Be₂Co₅P (I4/mmm) | r²SCAN | formation energy: -0.20 eV/atom
A15 Mo₃Ge | r²SCAN | formation energy: -0.15 eV/atom; vs measured: formation enthalpy -21 kJ/mol
CaB₂Se₄ (Cccm) | r2SCAN+rVV10 | formation energy: -0.78 eV/atom
aluminium trifluoride (I4/mcm) | r²SCAN | formation energy: -3.86 eV/atom; vs measured: AlF3 (hexagonal, R-3c): formation enthalpy -1504.1 kJ/mol (298 K)
Hg₃Se₂F₂ (I2₁3) | HSE06+D3 | formation energy: -0.85 eV/atom
Mn(OH)3 (P3) | r2SCAN+rVV10 | formation energy: -1.43 eV/atom; vs measured: Mn(OH)3 (amorphous): formation enthalpy -212 kcal/mol, or -1.31 eV/atom (298 K)
Al₃Pa (Pm3̄m) | r²SCAN | formation energy: -0.25 eV/atom
PtLi₃H₆ (P3̄m1) | r²SCAN | formation energy: -0.36 eV/atom